First-principles data

Within HSE06, CoPdPt3Ni4 (Fmm2, no. 42) (remark: doubtful: it includes the strain energy of another functional's geometry) is found to have a ΔH_mix relative to CoPt4Ni4 (I4/mmm) and CoPd4Ni4 (I4/mmm) of -4.991 meV atom⁻¹.